Calculated properties

HSE06 run on Ba2SeCl3 (I4/mmm, no. 139) finished: theoretical lowest direct bandgap = 2.80 eV